Simulation summary

Crystal, Space group, System, Theory, Remark, Result
TiAg₂MgS₄ (100), I4̄, 11.3 Å film, PBEsol, -, γ_surf 0.47 J m⁻²
InZr₆C (112̄0), R3̄, 12.8 Å film, HSE06, doubtful: it includes the strain energy of another functional's geometry, γ_surf 1.78 J m⁻²
W₆LuLa₃O₂₄, P1, -, r²SCAN, -, theoretical density 6.922 g/cm³; nearest-neighbor distance averaged over all atoms 1.873 angstrom; lattice parameter a 7.016 angstrom; lattice parameter b 7.036 angstrom; lattice constant c 11.60 angstrom; La–neighbour distance averaged over the 8 closest atoms 2.500 angstrom
Ga₃In₂As₄Sb, I4̄m2, "neutral interstitial Li, 30-atom cell, from the pure elements", vdW-DF2, doubtful: it includes the strain energy of another functional's geometry, E_form 0.27 eV
CrKCs₂Br₆ (110), Fm3̄m, 7.9 Å film, PBEsol, -, EA 3.82 eV
AlBN₂ (010), Pc, 11.3 Å film, HSE06, -, γ_surf 2.35 J m⁻²
BiF₂Cl, -, "thin film exposing the (001) face, about 14 Å thick (on the ordered crystal's own axes), with Br for the outermost F", PBEsol, -, EA 4.63 eV
Li₂TeS₃ (001), P2₁/c, 7.7 Å film, PBEsol, -, γ_surf 0.27 J m⁻²
CrTa₂ (001), I4/mmm, 19.3 Å film, PBEsol, -, γ_surf 2.80 J m⁻²
AlRh₄, I4/m, -, optPBE-vdW, doubtful: it includes the strain energy of another functional's geometry, ΔEf -0.37 eV/atom
TiTe3, P21/m, -, SCAN+rVV10, doubtful: it includes the strain energy of another functional's geometry, ΔEf -0.55 eV/atom
β-cristobalite silica, I4̄2d, "vanadium atom occupying a Si lattice site, 1 in 16", HSE06, -, lattice parameter a 5.034 angstrom; lattice constant c 7.397 angstrom; average distance from the impurity site to the 4 nearest atoms 1.764 angstrom; lattice volume change on a per-atom basis 1.631 %